DFT results

With PBEsol, we obtain for Pt2PdNiSi4 (space group Pm) (+1% isotropic strain within the (001) plane) a longest Si bond length in the first coordination shell of 2.735 angstrom and an εzz (z normal to the (001) plane) of -0.997 %.
Calculations on ordered W0.5Mo0.5Si2 (space group P2) (+1% isotropic strain within the (001) plane) with PBEsol yield a longest Si bond length in the first coordination shell of 2.689 angstrom and an εzz (z normal to the (001) plane) of -0.470 %.
With PBEsol, we obtain for LuScSi2O7 (space group C2) (+0.8% isotropic strain within the (010) plane) a longest Si bond length in the first coordination shell of 1.644 angstrom and an εzz (z normal to the (010) plane) of -0.853 %.
With PBEsol, we obtain for TiNbSi2 (space group Immm) (+1% isotropic strain within the (001) plane) a longest Si bond length in the first coordination shell of 2.948 angstrom and an εzz (z normal to the (001) plane) of -0.984 %.